Computed values

CoF adsorbed on Si-terminated CoSi2(111) by rev-vdW-DF2 (remark: some starts fell apart, so it may be short-lived) -> nearest surface Si distance from adsorbate Co 2.36 angstrom, shortest adsorbate-surface Co-Co bond length 2.63 angstrom, d_Co–F of the adsorbed species 1.77 angstrom
CoCp(CO)2 adsorbed on Co/Si-terminated CoSi(100) by rev-vdW-DF2 -> nearest surface Si distance from adsorbate Co 2.39 angstrom, shortest adsorbate-surface Co-Co bond length 2.60 angstrom, nearest surface Co distance from adsorbate C 1.79 angstrom, max. Co-C bond length (adsorbate) 2.16 angstrom, r_max(C–C), adsorbate-internal bonds 1.45 angstrom, max. C-O bond length (adsorbate) 1.18 angstrom